Task: estimate the HSE06 result for N on O's site next to N on O's site in MgO (space group Fm-3m) (charge -1, spin 1/2, about D2h symmetry, nucleus: Mg with 5 O at 2.11 to 2.13 Å and 1 N at 2.12 Å, 2.12 Å from the atom with the most spin, mean of 4 alike) (remark: the isotropic part lacks core polarization).
Answer: ²⁵Mg A-tensor eigenvalue closest to zero -2.10 MHz, ²⁵Mg principal hyperfine coupling constant of intermediate magnitude -2.10 MHz and principal value of A(²⁵Mg) with the greatest magnitude -4.58 MHz

Q: What does HSE06 give for a Cl-for-C substitution next to a Mg-for-Si substitution in 4H-SiC (4H polytype, charge 0, spin 1/2, on the hexagonal site of C and the quasi-cubic site of Si, about C1 symmetry, nucleus: Mg with 3 C at 2.02 to 2.03 Å and 1 Cl at 2.32 Å, part of the defect, 3.87 Å from the atom with the most spin) (remark: the isotropic part lacks core polarization)?
A: The ²⁵Mg A-tensor eigenvalue closest to zero is -0.08 MHz, the ²⁵Mg principal hyperfine coupling constant of intermediate magnitude is 0.11 MHz and the principal value of A(²⁵Mg) with the greatest magnitude is 0.12 MHz.

Task: estimate the HSE06 result for a Mg-for-In substitution next to a Sn-for-In substitution in bixbyite In2O3 (charge +1, spin 1/2, on the In site with 6 O at a mean 2.18 Å and the In site with 6 O at a mean 2.19 Å, about C1 symmetry, nucleus: Mg with 6 O at 2.09 to 2.24 Å, part of the defect, 2.09 Å from the atom with the most spin) (remark: the isotropic part lacks core polarization).
Answer: ²⁵Mg A-tensor eigenvalue closest to zero 3.46 MHz, ²⁵Mg principal hyperfine coupling constant of intermediate magnitude 4.16 MHz and principal value of A(²⁵Mg) with the greatest magnitude 4.24 MHz